Calculated properties

Formula, Space group, System, Theory, Remark, Result
bare Ta(110), -, "N atom (in C6H14NSi; bonded to 2 C and Si) of reacted SiH3(NiPr2) (split into C6H14NSi (on Ta) and 3 × H (on Ta)), coverage 0.81 per nm²", RPBE ΔSCF on r²SCAN+rVV10 geometries, not checked against measurements; other products may be lower, vacuum-referenced N 1s BE shift (adsorbate-free substrate's work function added) from the gas-phase SiH3(NiPr2) value for N with bonds to 2 C and Si -1.37 eV
V2AlC (vanadium aluminum carbide), P63/mmc, molybdenum hopping between interstitial positions, r2SCAN meta-GGA, -, m_Mo at the TS 0 μ_B; saddle-point relaxation volume 20.1 Å3; closest Mo-Al contact in the saddle-point configuration 2.35 angstrom; closest Mo-V contact in the saddle-point configuration 2.44 angstrom
Al3Ir, P63/mmc, "freestanding nanowire (growth direction [2-1-10], diameter 0.6 nm), 8 atoms per repeat, as Al6Ir2", RPBE on rescaled r²SCAN geometries, this method missed its lab check on elements' work functions, WF 4.15 eV
O2* → 2 O* on PF3-precovered Rh(111) (3.0 PF3/nm²), -, 1.01 nm² cell, RPBE//rev-vdW-DF2, -, "ETS − EIS, with the adsorbed reactant as initial state 0.09 eV; reverse activation barrier from the separately adsorbed products 2.60 eV; ETS(covered) − ETS(clean), both relative to the gas phase 0.08 eV"
monoclinic hafnia, P21/c, "Zr_Hf–N_i complex, charge -1, on the O site with 3 Hf at 2.04 to 2.14 Å, atom: O with 1 N at 1.51 Å, 2 Hf at 2.10 to 2.30 Å and 1 Zr at 2.19 Å, 1.5 Å from the defect", PBEsol ΔSCF on r²SCAN geometries, such values missed their lab check, O 1s core-level shift relative to the same site in the perfect crystal 1.40 eV; O 1s XPS chemical shift vs. the mean of all oxygen sites in the defect-free crystal 1.16 eV
the reaction Mo((CH3)3CN)2(NH)* → Mo((CH3)3CNH)((CH3)3CN)N* on Mo/N-terminated β-Mo2N(001), -, -, optB88-vdW//rev-vdW-DF2, the same calculation in rev-vdW-DF2 missed its lab check, "ETS − EIS, with the adsorbed reactant as initial state 1.67 eV"
InHCl2 + SiH4 → InH2Cl + SiH3Cl (gas-phase ligand exchange), -, -, PW6B95-D3(BJ)//ωB97X-D3(BJ), not checked against measurements, enthalpy change of the reaction at 298 K 22.3 kJ mol⁻¹
amorphous Ta2O5 bearing 4.7 OH groups per square nanometer, -, "C atom (in C3H7AlO; bonded to H, O and 2 C) of the adsorbed product of the step O-H* + O-AlMe(OiPr)* → (O)2Al(OiPr)* + CH4 (earlier: AlMe2(OiPr) monomer binds at O-H and loses Me as CH4), coverage 0.79 per nm²", r²SCAN ΔSCF on r²SCAN+rVV10 geometries, "its lab check passed, but had no case like this; one small patch, and a learned potential made the glass; the surface is metastable, as it has a lower form; the product may have lower forms", "C 1s binding energy (referenced to the vacuum level of the adsorbate-free surface, calibrated to one measured line) 291.15 eV"
Zn solute at the Σ3 (111)[1-10] STGB in fcc Ir, -, one solute atom per 0.77 nm², GGA-PBEsol, only its sign in r2SCAN was checked against measurements, "Rice-Wang strengthening energy per solute atom (positive = strengthening, negative = embrittling), solute in its most stable site on either fracture surface -0.49 eV"
amorphous In-Ga-Zn-O (In:Ga:Zn = 5:1:6), -, "Zn atom (neighbours O at 1.95, 1.98 and 1.99 Å; H at 1.74 Å; nearest metal Zn at 2.75 Å; 1.74 Å from the defect) at an O vacancy holding one H (charge +1; as H on metal; the missing O was bonded to 3 In and 1 Zn; nearest metals Zn at 2.0 Å, In at 2.3 Å, In at 2.4 Å, In at 2.8 Å and In at 2.8 Å)", r²SCAN ΔSCF, "not checked against measurements; a learned potential made the glass; without the cell's charged background, about 0.2 eV higher per unit of positive charge", ΔEB(Zn 2p) with respect to the pristine-film Zn average 0.45 eV
reaction Ru(cymene)(tmm)(g) + 14 HCHO(g) → Ru(s) + 7 C2H2(g) + 14 CO(g) + 17 H2(g), -, "cymene: p-cymene, tmm: trimethylenemethane", ωB97M(2) with measured sublimation enthalpies, the same calculation in ωB97M-V missed its lab check, reaction enthalpy ΔH at T = 298 K 15.86 eV
transition state of the gas-phase ligand exchange Ni(Me-amd)2 + BH3 → NiH(Me-amd) + BH2N(C(CH3)(NCH3))(CH3), -, "singlet path, step 1 of 2; Me-amd: N,N'-dimethylacetamidinate", ωB97X-D3(BJ), spin-contaminated, Ni–N distance (bond broken in the reaction) 1.96 angstrom; MBO(Ni–N) for the bond broken during the reaction 0.70; B–H distance (bond broken in the reaction) 1.26 angstrom; MBO(B–H) for the bond broken during the reaction 0.76; Ni-H internuclear distance for the bond formed in going from reactants to products 1.83 angstrom; Mayer bond order of the Ni–H bond formed in the reaction 0.24
amorphous HfO2 on monolayer WSe2, -, O atom (bonded to 4 Hf at 2.12 to 2.26 Å; 2.4 Å from the defect's centre; 6.5 Å into the amorphous HfO2 from the interface) at an O vacancy (charge 0; 4.2 Å into the amorphous HfO2 from the interface) in a stack, r²SCAN ΔSCF on HSE06+D3(BJ) geometries, atoms' shifts narrowly missed their lab check; one small model of the interface, O 1s CLS vs. the same atom with the defect absent 0.24 eV
ZrN, Fm-3m, "Ca migration by the vacancy mechanism, on Zr's site, paired with a vacancy of Zr", r2SCAN meta-GGA, this method missed its lab check, activation energy of diffusion at a fixed vacancy concentration 4.44 eV
CH3C(CH2)CH3(a) → CH3C(CH2)CH2(a) + H(a) on RuAl(110)-Al/Ru, -, -, r²SCAN+rVV10//rev-vdW-DF2, the same calculation in rev-vdW-DF2 missed its lab check; the slab's lower magnetic state isn't used, "ETS − EIS, with the adsorbed reactant as initial state 0.32 eV; energy of the activated complex relative to the reactant in the gas phase -1.14 eV"
gaseous TaH3(NH2NH)Cp, -, -, ωB97X-D3(BJ), -, permanent dipole moment 3.77 D
amorphous In2O3, -, "In atom (bonded to 6 O; 3.44 Å from the defect) at an O vacancy with one H 2.8 Å away (charge -1; as H on metal; the missing O was bonded to 4 In; the metals nearest to the vacant site are In at 1.8 Å, In at 2.1 Å, In at 2.1 Å, In at 2.6 Å and In at 3.7 Å)", r2SCAN meta-GGA, "such values missed their lab check, which had only other elements; a learned potential made the glass; it may ionize in a larger cell; metals trap two of the electrons, and in HSE06 such forms are almost never as stable as charge +1", QCC C_Q for In-115 182 MHz; quadrupolar asymmetry 0.40
HfZrO4 (HZO), Pc, "Al_Zr–Ti_Hf complex, polar orthorhombic phase, Hf and Zr in alternate (001) planes, charge -2, spin 1/2, about C1 symmetry, nucleus: O with 1 Al at 1.91 Å, 1 Hf at 2.06 Å and 1 Zr at 2.18 Å, 2.79 Å from the atom with the most spin", DD-PBE0 on HSE06 geometries, -, ¹⁷O isotropic hyperfine coupling constant -3.04 MHz; anisotropic ¹⁷O hyperfine coupling constant b (A∥ = a + 2b) -0.84 MHz; ¹⁷O nuclear quadrupole coupling e²Qq/h -1.79 MHz; N↑ − N↓ in the atom's Voronoi cell 0.005 electrons
aqueous [Sr(H3SiO4)(OH)(H2O)5] complex, -, "square antiprismatic, singlet, ligand bound by 1 O and 1 OH, protonated at O ×2 and coordinated O; ligand, in any protonation state: silicate", ωB97M-V/SMD//B3LYP-D4 with 12 explicit outer waters, -, sum of IAO charges on the outer-shell water molecules -0.06 e
monoclinic zirconium dioxide, -, "Ge_Zr, neutral", r2SCAN meta-GGA, -, d(Ge–O) for the 7th nearest O atom 2.86 angstrom; Ge–O stretching force constant for the 7th nearest O atom -1.6 eV/Å²
polar Pca2₁ phase of ZrO2 with 3.12 cat.% Ga and 3.12 cat.% V, -, "stress-free, one quasi-random Zr30GaVO64 cell", HSE06 hybrid DFT, not checked against measurements, mean electronic dielectric constant 4.71
"reaction of MoCl5(g) with 9/2 SiH4(g) to give MoSi2(s), 5/2 SiCl2(g) and 9 H2(g)", -, -, rev-vdW-DF2, "this method missed its lab check, putting depositions too far uphill", "reaction energy (electronic) -1.64 eV; free energy of reaction, ΔGr, at 200 °C and a partial pressure of 1 bar for each gas -5.33 eV; free energy of reaction, ΔGr, at 300 °C and a partial pressure of 1 bar for each gas -6.02 eV; free energy of reaction, ΔGr, at 400 °C and a partial pressure of 1 bar for each gas -6.72 eV"
gas-phase formation of SiHCl2SiBr3 and HBr from SiBr4 and SiH2Cl2 by silylation, -, -, PBE0-D3(BJ)//ωB97X-D3(BJ), not checked against measurements, enthalpy change of the reaction at 298 K 66.7 kJ mol⁻¹
isolated Pd adatom at the A-type step (square microfacet) of Hf(0001), -, -, r²SCAN+rVV10, this method missed its lab check on metal adatoms; the program warned about an electronic state; the slab's magnetism may be an artefact, "adsorption energy of the adatom attached to the step from the lower terrace, free-atom reference (negative = bound) -6.075 eV"
Zn at the Σ9 (114)[1-10] symmetric tilt grain boundary in fcc Cu, -, "substituting for Cu 3.6 Å from the boundary plane, one solute atom per 1.08 nm²", r2SCAN meta-GGA, this method missed its lab check, impurity segregation energy with respect to the substitutional position in bulk Cu (negative = attractive) -0.02 eV
breaking of the Si–O bond in the SiO2 model compound SiF3-OSiH3 by ethanoic acid under aqueous conditions, -, "3 further explicit waters, etchant at 1 mol/L, associative path", r²SCAN-D4/SMD//B3LYP-D4, this method missed its lab check, "relative Gibbs energy of the pre-reactive complex (25 °C, separated reactants as zero) 22.6 kJ mol⁻¹; first transition-state free energy referenced to the reactants at infinite separation (silicon–oxygen bond formation, 25 °C) 37.3 kJ mol⁻¹; ΔG of the first intermediate (adduct) vs. separated reactants at 25 °C 8.1 kJ mol⁻¹; Gibbs energy of the Si–O bond-forming transition state (TS2) at 25 °C measured from the reactants at infinite separation 26.1 kJ mol⁻¹; G(INT2, adduct) − G(separated reactants) at 25 °C 9.9 kJ mol⁻¹; ΔG(TS3, 2 H transfers) vs. separated reactants at 25 °C 23.4 kJ mol⁻¹"
amorphous indium-gallium oxide (3:1 In:Ga), -, "H atom (neighbours In at 1.87 Å (which has 6 O), In at 2.14 Å (5 O); nearest O at 2.44 and 2.59 Å; H at 2.20 Å) at an O vacancy holding two H (charge 0; as two H on metals; the missing O was bonded to 3 In and 1 Ga; nearest metals In at 2.1 Å, Ga at 2.2 Å, In at 2.3 Å, In at 2.4 Å and In at 3.3 Å)", r2SCAN meta-GGA, "such values missed their lab check, which had only other elements; a learned potential made the glass", C_Q(²H) 0.032 MHz; quadrupolar asymmetry 0.64
VAl3 (vanadium trialuminide), I4/mmm, "D022 structure, in shear on (010) along [100], other stresses relaxed", r2SCAN meta-GGA, -, ΔV/V0 at shear strain γ = 21% 4.9 %; ΔV/V0 at shear strain γ = 24.5% 6.3 %; ΔV/V0 at shear strain γ = 28% 8.0 %; ΔV/V0 at shear strain γ = 31.5% 9.6 %
Si(100)-2×1 saturated with one NH2 and one H per dimer (NH2 groups aligned on one side of the row), -, "band of the antisymmetric C-H stretch of CH3 bonded to C (6 modes per cell) at the reacting site after the step N-H* + Hf(NEtMe)4 → N-Hf(NEtMe)3* + HNEtMe, 1.2 nm² cell", rev-vdW-DF2, not checked against measurements; the product may have lower forms, IR intensity per cell from the dynamic dipole normal to the surface 32 km/mol
w-aluminum nitride, -, "Be_Al–Sc_Al complex, charge 0, spin 1/2, about C1 symmetry, nucleus: N with 3 Al at 1.88 to 1.89 Å, with the most spin", r²SCAN on HSE06 geometries, in a test radical the isotropic part was over 25% off the all-electron value, isotropic hyperfine parameter A_iso of ¹⁴N 43.6 MHz; axial part b of the ¹⁴N hyperfine interaction (A∥ = a_iso + 2b) 34.5 MHz
amorphous In-Ga oxide (In:Ga = 2:1), -, "In atom (neighbours O at 2.14, 2.14, 2.15, 2.17, 2.21 and 2.44 Å; nearest metal Ga at 3.18 Å; 2.62 Å from the defect) at interstitial H (charge +1; as a hydroxyl; nearest metals In at 2.5 Å, In at 2.6 Å, In at 2.8 Å, Ga at 2.8 Å and In at 3.1 Å)", LAK on r²SCAN geometries, "such values missed their lab check, which had only other elements; a learned potential made the glass", QCC C_Q for In-115 131 MHz; quadrupolar asymmetry 0.35
gas-phase ion-pair formation e⁻ + AlMe2(CH2Ph) → AlMe2⁺ + CH2Ph⁻ + e⁻, -, -, CCSD(T)//ωB97X-D3(BJ), not checked against measurements, 0 K thermochemical limit for the reaction 8.36 eV